formula & symmetry & system & method & remark & result \\
\hline
MgPt & Pm3̄m, cubic & - & r²SCAN & - & N(E_F) with SOC 0.47 per eV per atom; atomization energy per atom with SOC 4.27 eV atom⁻¹ \\
Ti₄PtC₂ & Cmcm, orthorhombic & - & r²SCAN & - & formation energy per atom -0.91 eV atom⁻¹ \\
CrFeRuSi & F4̄3m, cubic & 99Ru Mössbauer spectrum & r²SCAN & - & isomer shift at Ru nuclei with respect to a metallic Ru absorber -0.16 mm/s; quadrupole coupling eQV_zz at the Ru site -0.04 mm/s; main component V_zz of the EFG tensor at Ru -0.48 ×10²¹ V/m²; EFG asymmetry (Ru) 0.00 \\
ScTaCo₂Sb₂ & Pmn2₁, orthorhombic & - & r2SCAN shifted to the HSE06 gap & - & refractive index n (λ → ∞) 4.04; ion-clamped dielectric constant 16.3; index of refraction at 589 nm 5.57; static electronic birefringence 0.025; optical anisotropy Δn (589 nm) 0.285; energy at which direct absorption first reaches 1 per micrometre 1.80 eV \\
aluminum monotelluride & C2/m, monoclinic & - & r2SCAN+rVV10 shifted to the HSE06 gap & - & theoretical onset energy in excess of the band gap E_g 0.79 eV; energy at which direct absorption first reaches 10 per micrometre 3.19 eV; absorption coefficient at 589 nm from direct transitions 0.59 per μm; maximum theoretical PV efficiency for a 0.5-micrometer-thick absorber (direct absorption only) 11.3 % \\
RbLaCo2Cl8 & R-3 & - & r2SCAN+U+rVV10 & - & formation energy per atom -1.75 eV atom⁻¹ \\
Rb₃Ac₂UTe₆ & C2/m, monoclinic & - & r2SCAN+rVV10 shifted to the HSE06 gap & - & theoretical onset energy in excess of the band gap E_g 0.04 eV; energy at which direct absorption first reaches 10 per micrometre 3.62 eV; absorption coefficient at 589 nm from direct transitions 4.4 per μm; maximum theoretical PV efficiency for a 0.5-micrometer-thick absorber (direct absorption only) 25.7 % \\
Sc₃Pd₂Al₃ & P6̄2m, hexagonal & - & r²SCAN & - & reflectivity for light of wavelength 450 nm 53 %; reflectivity for light of wavelength 550 nm 58 %; reflectivity for light of wavelength 633 nm 58 %; reflectivity for light of wavelength 650 nm 58 % \\
SrAuGa₆ & P4/mmm, tetragonal & - & r²SCAN & - & closest Ga–Ga contact distance 2.49 Å; nearest-neighbour Au–Ga distance 2.65 Å; nearest-neighbour Sr–Ga distance 3.42 Å \\
Ce2W2N5H & Amm2 & - & r²SCAN & - & average atomic basin volume of cerium from Bader analysis 17.1 Å^3; average atomic basin volume of tungsten from Bader analysis 10.5 Å^3; average atomic basin volume of nitrogen from Bader analysis 11.9 Å^3; average atomic basin volume of hydrogen from Bader analysis 6.0 Å^3 \\
VW4Mo4 & Fmmm & - & r²SCAN & - & avg. Bader charge (V) 0.86 e; avg. Bader charge (W) -0.24 e; avg. Bader charge (Mo) 0.02 e \\
AgPuBr₄ & C2/m, monoclinic & - & r2SCAN+rVV10 & - & nearest-neighbour Pu–Br distance 2.83 Å; nearest-neighbour Ag–Br distance 2.86 Å \\
C₁₃H₂₁NO₃ & P2₁, monoclinic & - & r2SCAN+rVV10 & - & avg. Bader charge (C) 0.33 e; avg. Bader charge (H) 0.03 e; avg. Bader charge (O) -1.21 e; avg. Bader charge (N) -1.24 e \\
Sc₉C₂Bi₃ & P3̄m1, trigonal & - & r²SCAN & metallic, and in good metals electrons carry most of the heat & Pugh ratio (K/G) 1.84; compressional wave velocity 4.85 km s⁻¹; transverse speed of sound 2.72 km s⁻¹; average sound velocity 3.03 km s⁻¹; characteristic Debye temperature Θ 330 K; κ_min 0.77 W/(m K) \\
La₂Ni₃AlSi₄ & P4̄m2, tetragonal & - & r²SCAN & - & ρ × λ (worst axis) 46.9 ×10⁻¹⁶ Ω m² \\
langasite-type CNGS & - & - & GW (G₀W₀@r2SCAN) & - & theoretical electronic band gap 6.22 eV \\
YMgZr2 & P4mm & - & r²SCAN & - & optical dielectric constant (real part, 633 nm) -5.8; imaginary dielectric function ε_2(633 nm) 20 \\
RbAg₃ZrS₄ & P4̄3m, cubic & - & r2SCAN + spin-orbit coupling & - & spin-orbit split-off energy 0.072 eV; valence-band spin splitting Δ_v 0.00 meV; SOC-induced conduction-band spin splitting 0.00 meV \\
lutetium metaphosphate & Cc, monoclinic & - & r²SCAN & - & formation energy per atom -2.71 eV atom⁻¹ \\
Eu3P2S8 & R-3c & - & r2SCAN+rVV10 & - & theoretical electronic band gap 0.52 eV \\
La6AsP2S3 & C2/m & - & r2SCAN+rVV10 & - & ε_2^inter(3 eV) 5.4; ε_2^inter(5 eV) 6.9 \\
Rb₂NaU₂O₇ & Cmcm, orthorhombic & - & r2SCAN+U & - & volume 17.5 Å3/atom \\
LiAlSiO4·H2O & Pna21 & - & r²SCAN & - & magnitude of e²qQ/h at the Al site 2.54 MHz; position of the highest-frequency peak in the aluminum NQR spectrum 0.742 MHz; main component V_zz of the EFG tensor at Si -0.68 ×10²¹ V/m²; EFG asymmetry (Si) 0.45 \\
La₃Ni₂Ga₇ & R3̄m, rhombohedral & - & r²SCAN & - & per-atom electron population of the occupied La(5d) states 2.3; occupied La 5d band center relative to the Fermi level -2.24 eV; per-atom electron population of the occupied La(4f) states 0.2; occupied La 4f band center relative to the Fermi level -1.38 eV; per-atom electron population of the occupied Ni(3d) states 8.9; occupied Ni 3d band center relative to the Fermi level -1.69 eV \\